Crystal  Case  Theory  Remark  Thermodynamically stable charge state with EF at the 4H-SiC valence band maximum [e]  Equilibrium charge state at EF = EC in 4H-SiC [e]
O vacancy with added H near the interface of SiO2 on the polar faces of 4H-SiC  in a-SiO2 3.1 Å from interface 1, the Si-face 4H-SiC(0001)/a-SiO2 interface  hybrid DFT (HSE06)  one site in one model; shallow levels aren't counted; its rebonding leaves an atom further out short of a bond  1  -1